* a shorted capacitor of polar (Pca21) Hf0.5Zr0.5O2 (001) between W(110) electrodes, 8 cation planes thick, ordered alloy, bcc W strained to fit the film, single domain, polarization counted from cubic fluorite, with Sn in place of all the outermost cations at its top interface, at the top electrode: LDA on r2SCAN+rVV10 geometries (remark: the same calculation in r2SCAN+rVV10 missed its lab check; an interface reacted; includes any change in the interface's bonding) change in the electron barrier on polarization switching (pointing away from the electrode minus toward it) -0.10 eV
* short-circuited Rh/o-Hf0.5Zr0.5O2/Rh heterostructure (polar Pca2_1 phase, all layers (111)-oriented), 6 cation planes thick, ordered alloy, fcc Rh strained to fit the film, abrupt single-domain model, polarization counted from cubic fluorite, with 1/2 O removed and 1/2 F added for each outermost cation at its top interface, at the bottom electrode: RPBE on r2SCAN+rVV10 geometries (remark: the same calculation in r2SCAN+rVV10 missed its lab check; includes any change in the interface's bonding) change in the electron barrier on polarization switching (pointing away from the electrode minus toward it) -0.13 eV
* RuAl/Hf0.5Zr0.5O2/RuAl capacitor (polar Pca2_1 (001) film, (110) electrodes, short-circuited), 8 cation planes thick, ordered alloy, CsCl-type RuAl strained to fit the film, abrupt single-domain model, polarization counted from cubic fluorite, with 1/2 O removed for each outermost cation at its top interface, at the top electrode: TASK on r2SCAN+rVV10 geometries (remark: the same calculation in r2SCAN+rVV10 missed its lab check; includes any change in the interface's bonding) change in the electron barrier on polarization switching (pointing away from the electrode minus toward it) -0.22 eV
* orthorhombic (Pca2_1) ZrO2(001) ferroelectric capacitor with W(110) electrodes at zero bias, 8 cation planes thick, bcc W strained to fit the film, abrupt single-domain model, polarization counted from cubic fluorite, with 1/2 O added for each outermost cation at its top interface, at the bottom electrode: r2SCAN+rVV10 (remark: this method missed its lab check; includes any change in the interface's bonding) change in the electron barrier on polarization switching (pointing away from the electrode minus toward it) -0.39 eV, effective screening length -0.031 Å
* orthorhombic (Pca2_1) Hf0.5Zr0.5O2(001) ferroelectric capacitor with Mo(110) electrodes at zero bias, 8 cation planes thick, ordered alloy, bcc Mo strained to fit the film, abrupt single-domain model, polarization counted from cubic fluorite, with 1 O removed for each outermost cation at its top interface, at the bottom electrode: RPBE on r2SCAN+rVV10 geometries (remark: the same calculation in r2SCAN+rVV10 missed its lab check; includes any change in the interface's bonding) change in the electron barrier on polarization switching (pointing away from the electrode minus toward it) -0.22 eV
* zero-bias junction of w-Al0.75Y0.25N(0001) with N-terminated ZrN(111) on both sides, t = 8 cation layers, cation-ordered alloy (minority species in zigzag chains), ZrN (B1) strained to lattice-match the film, monodomain state: r2SCAN+rVV10 (remark: this method missed its lab check; an electrode reconstructed; an interface reacted; includes any change in the interface's bonding) change in the electron barrier on polarization switching (pointing away from the electrode minus toward it) 0.85 eV, effective screening length 0.034 Å
* orthorhombic (Pca2_1) Hf0.5Zr0.5O2(001) ferroelectric capacitor with Ti-terminated TiN(111) electrodes at zero bias, 8 cation planes thick, ordered alloy, rock-salt TiN strained to fit the film, single domain, polarization counted from cubic fluorite, with Ga in place of all the outermost cations and 1/2 O removed for each outermost cation at its top interface, at the bottom electrode: PBEsol with a finer k-mesh on r2SCAN+rVV10 geometries (remark: the same calculation in r2SCAN+rVV10 missed its lab check; an interface reacted; includes any change in the interface's bonding) change in the electron barrier on polarization switching (pointing away from the electrode minus toward it) 0.54 eV
* orthorhombic (Pca2_1) ZrO2(111) ferroelectric capacitor with Ru(0001) electrodes at zero bias, 6 cation planes thick, hcp Ru strained to fit the film, abrupt single-domain model, polarization counted from cubic fluorite, with 1/2 O removed and 1/2 N added for each outermost cation at its top interface, at the bottom electrode: PBEsol with a finer k-mesh on r2SCAN+rVV10 geometries (remark: the same calculation in r2SCAN+rVV10 missed its lab check; includes any change in the interface's bonding) change in the electron barrier on polarization switching (pointing away from the electrode minus toward it) -0.23 eV
* wurtzite Al0.67Sc0.33N(0001) capacitor with short-circuited Pt(111) electrodes, 8 cation planes thick, ordered alloy with zigzag chains of the rarer cation, fcc Pt strained to fit the film, abrupt single-domain model, with Nb in place of the metal of the electrode's first plane at its top interface, at the top electrode: PBEsol with a finer k-mesh on r2SCAN+rVV10 geometries (remark: the same calculation in r2SCAN+rVV10 missed its lab check; an electrode reconstructed; includes any change in the interface's bonding) change in the electron barrier on polarization switching (pointing away from the electrode minus toward it) -0.77 eV
* wurtzite Al0.67Sc0.33N(0001) capacitor with short-circuited W(110) electrodes, 8 cation planes thick, ordered alloy with zigzag chains of the rarer cation, bcc W strained to fit the film, abrupt single-domain model, with 1/3 N removed for each outermost cation at its top interface, at the top electrode: TASK on r2SCAN+rVV10 geometries (remark: the same calculation in r2SCAN+rVV10 missed its lab check; includes any change in the interface's bonding) change in the electron barrier on polarization switching (pointing away from the electrode minus toward it) -0.20 eV
* orthorhombic (Pca2_1) Hf0.5Zr0.5O2(001) ferroelectric capacitor with Ta-terminated TaN(111) electrodes at zero bias, thickness: 10 cation planes, alloy: ordered, electrodes: TaN (B1) strained to the film, model: abrupt single-domain, P reference: cubic fluorite: PBEsol on r2SCAN+rVV10 geometries (remark: the same calculation in r2SCAN+rVV10 missed its lab check; an electrode reconstructed; includes any change in the interface's bonding) change in the electron barrier on polarization switching (pointing away from the electrode minus toward it) -0.71 eV
* orthorhombic (Pca2_1) ZrO2(001) ferroelectric capacitor with Mo(110) electrodes at zero bias, 8 cation monolayers, bcc molybdenum epitaxially strained to the film, atomically sharp interfaces, single domain, P measured from cubic fluorite: PBEsol on r2SCAN+rVV10 geometries (remark: the same calculation in r2SCAN+rVV10 missed its lab check; includes any change in the interface's bonding) change in the electron barrier on polarization switching (pointing away from the electrode minus toward it) 0.02 eV
* wurtzite-structured Al0.67Sc0.33N(0001) thin film with ruthenium (0001) top and bottom electrodes shorted together, 8 cation planes thick, ordered alloy with zigzag chains of the rarer cation, hcp Ru strained to fit the film, abrupt single-domain model, with 1/3 N removed for each outermost cation at its top interface, at the bottom electrode: RPBE on r2SCAN+rVV10 geometries (remark: the same calculation in r2SCAN+rVV10 missed its lab check; includes any change in the interface's bonding) change in the electron barrier on polarization switching (pointing away from the electrode minus toward it) -0.37 eV
* orthorhombic (Pca2_1) Hf0.5Zr0.5O2(001) ferroelectric capacitor with O-terminated IrO2(100) electrodes at zero bias, 10 cation planes thick, ordered alloy, rutile IrO2 strained to fit the film, abrupt single-domain model, polarization counted from cubic fluorite: PBEsol on r2SCAN+rVV10 geometries (remark: the same calculation in r2SCAN+rVV10 missed its lab check; includes any change in the interface's bonding) change in the electron barrier on polarization switching (pointing away from the electrode minus toward it) 1.89 eV
* short-circuited Ir/o-Hf0.5Zr0.5O2/Ir heterostructure (polar Pca2_1 phase, all layers (111)-oriented), 6 cation planes thick, ordered alloy, fcc Ir strained to fit the film, abrupt single-domain model, polarization counted from cubic fluorite, with 1/2 O added for each outermost cation at its top interface, at the top electrode: LDA on r2SCAN+rVV10 geometries (remark: the same calculation in r2SCAN+rVV10 missed its lab check; includes any change in the interface's bonding) change in the electron barrier on polarization switching (pointing away from the electrode minus toward it) 0.24 eV
* orthorhombic (Pca2_1) ZrO2(001) ferroelectric capacitor with Au(111) electrodes at zero bias, single-domain slab with 8 cation planes, fcc gold strained to fit it, atomically abrupt interfaces, polarization measured from the cubic fluorite structure: RPBE on r2SCAN+rVV10 geometries (remark: the same calculation in r2SCAN+rVV10 missed its lab check; an electrode reconstructed; includes any change in the interface's bonding) change in the electron barrier on polarization switching (pointing away from the electrode minus toward it) -0.16 eV
* wurtzite AlN(0001) capacitor with short-circuited Pt(111) electrodes, 8 cation planes thick, fcc Pt strained to fit the film, abrupt single-domain model, with 1/3 H added for each outermost cation at its top interface, at the top electrode: RPBE on r2SCAN+rVV10 geometries (remark: the same calculation in r2SCAN+rVV10 missed its lab check; an electrode reconstructed; includes any change in the interface's bonding) change in the electron barrier on polarization switching (pointing away from the electrode minus toward it) -0.01 eV
* metal-ferroelectric-metal stack of (001)-oriented P4mm PbZr0.5Ti0.5O3 and Al(001) electrodes at zero bias, 16 cation planes thick, ending in (Zr,Ti)O2 below and PbO above, ordered alloy, fcc Al strained to fit the film, abrupt single-domain model, at the bottom electrode: r2SCAN+rVV10 (remark: this method missed its lab check; an electrode reconstructed; carriers spilled into the film in r2SCAN+rVV10, so barriers and fields reflect a pinned band edge, not the interface; includes any change in the interface's bonding) change in the electron barrier on polarization switching (pointing away from the electrode minus toward it) -0.87 eV, effective screening length -0.045 Å
* ferroelectric orthorhombic (Pca2_1) Hf0.5Zr0.5O2(001) sandwiched between short-circuited Si-terminated CoSi2(001) electrodes, 8 cation planes thick, ordered alloy, fluorite-type CoSi2 strained to fit the film, abrupt single-domain model, polarization counted from cubic fluorite, with 1/2 O removed for each outermost cation at its top interface, at the top electrode: TASK on r2SCAN+rVV10 geometries (remark: the same calculation in r2SCAN+rVV10 missed its lab check; the electrode is strained by up to 5.1%; includes any change in the interface's bonding) change in the electron barrier on polarization switching (pointing away from the electrode minus toward it) 0.56 eV
* wurtzite-structured Zn0.67Mg0.33O(0001) thin film with titanium (0001) top and bottom electrodes shorted together, monodomain ordered-alloy slab of 8 cation planes, minority cations forming zigzag chains, hcp Ti strained to be commensurate with the slab: RPBE on r2SCAN+rVV10 geometries (remark: the same calculation in r2SCAN+rVV10 missed its lab check; an electrode reconstructed; an interface reacted; a band edge is near the Fermi level in r2SCAN+rVV10, so carriers may spill into the film; includes any change in the interface's bonding) change in the electron barrier on polarization switching (pointing away from the electrode minus toward it) -0.23 eV
* a shorted capacitor of tetragonal (P4mm) PbZr0.5Ti0.5O3 (001) between Rh-ended RhAl(001) electrodes, 17 cation planes thick, ending in PbO, ordered alloy, CsCl-type RhAl strained to fit the film, abrupt single-domain model: PBEsol on r2SCAN+rVV10 geometries (remark: the same calculation in r2SCAN+rVV10 missed its lab check; the electrode is strained by up to 5.2%; includes any change in the interface's bonding) change in the electron barrier on polarization switching (pointing away from the electrode minus toward it) 0.46 eV
* orthorhombic (Pca2_1) Hf0.5Zr0.5O2(001) ferroelectric capacitor with C-terminated TiC(111) electrodes at zero bias, 8 cation planes thick, ordered alloy, rock-salt TiC strained to fit the film, single domain, polarization counted from cubic fluorite: RPBE on r2SCAN+rVV10 geometries (remark: the same calculation in r2SCAN+rVV10 missed its lab check; an electrode reconstructed; an interface reacted; includes any change in the interface's bonding) change in the electron barrier on polarization switching (pointing away from the electrode minus toward it) -0.48 eV
* wurtzite-structured Zn0.67Mg0.33O(0001) thin film with rhenium (0001) top and bottom electrodes shorted together, monodomain ordered-alloy slab of 8 cation planes, minority cations forming zigzag chains, hcp Re strained to be commensurate with the slab: RPBE on r2SCAN+rVV10 geometries (remark: the same calculation in r2SCAN+rVV10 missed its lab check; an interface reacted; a band edge is near the Fermi level in r2SCAN+rVV10, so carriers may spill into the film; includes any change in the interface's bonding) change in the electron barrier on polarization switching (pointing away from the electrode minus toward it) -0.85 eV
* orthorhombic (Pca2_1) HfO2(001) ferroelectric capacitor with Ti-terminated TiN(111) electrodes at zero bias, 8 cation planes thick, rock-salt TiN strained to fit the film, abrupt single-domain model, polarization counted from cubic fluorite, with 1/2 O removed for each outermost cation at its top interface, at the top electrode: RPBE on r2SCAN+rVV10 geometries (remark: the same calculation in r2SCAN+rVV10 missed its lab check; electrons in the film probably pin an interface's barrier; includes any change in the interface's bonding) change in the electron barrier on polarization switching (pointing away from the electrode minus toward it) 0.80 eV
* WSi2/ZrO2/WSi2 capacitor (polar Pca2_1 (001) film, (110) electrodes, short-circuited), 8 cation planes thick, tetragonal WSi2 strained to fit the film, abrupt single-domain model, polarization counted from cubic fluorite: RPBE on r2SCAN+rVV10 geometries (remark: the same calculation in r2SCAN+rVV10 missed its lab check; the electrode is strained by up to 7.2%; includes any change in the interface's bonding) change in the electron barrier on polarization switching (pointing away from the electrode minus toward it) -1.03 eV
* a shorted capacitor of polar (Pca21) Hf0.5Zr0.5O2 (111) between Ru(0001) electrodes, 6 cation planes thick, ordered alloy, hcp Ru strained to fit the film, abrupt single-domain model, polarization counted from cubic fluorite, with Mo in place of the metal of the electrode's first plane at its top interface, at the bottom electrode: TASK on r2SCAN+rVV10 geometries (remark: the same calculation in r2SCAN+rVV10 missed its lab check; includes any change in the interface's bonding) change in the electron barrier on polarization switching (pointing away from the electrode minus toward it) -0.30 eV
* zero-bias junction of w-Al0.67Sc0.33N(0001) with Ti-terminated TiN(111) on both sides, 8 cation planes thick, ordered alloy with zigzag chains of the rarer cation, rock-salt TiN strained to fit the film, single domain, with Ga in place of all the outermost cations at its top interface, at the bottom electrode: LDA on r2SCAN+rVV10 geometries (remark: the same calculation in r2SCAN+rVV10 missed its lab check; the electrode is strained by up to 5.6%; an interface reacted; carriers spilled into the film in r2SCAN+rVV10, so barriers and fields reflect a pinned band edge, not the interface; includes any change in the interface's bonding) change in the electron barrier on polarization switching (pointing away from the electrode minus toward it) -1.25 eV
* orthorhombic (Pca2_1) Hf0.5Zr0.5O2(001) ferroelectric capacitor with C-terminated TaC(111) electrodes at zero bias, 8 cation planes thick, ordered alloy, rock-salt TaC strained to fit the film, single domain, polarization counted from cubic fluorite: LDA on r2SCAN+rVV10 geometries (remark: the same calculation in r2SCAN+rVV10 missed its lab check; an electrode reconstructed; an interface reacted; includes any change in the interface's bonding) change in the electron barrier on polarization switching (pointing away from the electrode minus toward it) -0.55 eV
* orthorhombic (Pca2_1) HfO2(001) ferroelectric capacitor with Mo(110) electrodes at zero bias, 8 cation planes thick, bcc Mo strained to fit the film, abrupt single-domain model, polarization counted from cubic fluorite, with 1/2 H added for each outermost cation at its top interface, at the top electrode: LDA on r2SCAN+rVV10 geometries (remark: the same calculation in r2SCAN+rVV10 missed its lab check; includes any change in the interface's bonding) change in the electron barrier on polarization switching (pointing away from the electrode minus toward it) -0.42 eV
* orthorhombic (Pca2_1) HfO2(111) ferroelectric capacitor with Ru(0001) electrodes at zero bias, 8 cation layers, hexagonal close-packed Ru strained into lattice match with the film, sharp-interface monodomain model, P relative to Fm-3m fluorite: r2SCAN+rVV10 (remark: this method missed its lab check; includes any change in the interface's bonding) change in the electron barrier on polarization switching (pointing away from the electrode minus toward it) -0.24 eV, effective screening length -0.031 Å
* a shorted capacitor of wurtzite Al0.67Sc0.33N (0001) between Mo(110) electrodes, 8 cation planes thick, ordered alloy with zigzag chains of the rarer cation, at -2% biaxial strain, bcc Mo strained to fit the film, abrupt single-domain model: TASK on r2SCAN+rVV10 geometries (remark: the same calculation in r2SCAN+rVV10 missed its lab check; the electrode is strained by up to 6.3%; includes any change in the interface's bonding) change in the electron barrier on polarization switching (pointing away from the electrode minus toward it) -0.69 eV
* orthorhombic (Pca2_1) ZrO2(001) ferroelectric capacitor with Ag(111) electrodes at zero bias, single-domain slab with 8 cation planes, fcc silver strained to fit it, atomically abrupt interfaces, polarization measured from the cubic fluorite structure: r2SCAN+rVV10 (remark: this method missed its lab check; the electrode is strained by up to 5.3%; includes any change in the interface's bonding) change in the electron barrier on polarization switching (pointing away from the electrode minus toward it) -0.02 eV, effective screening length -0.002 Å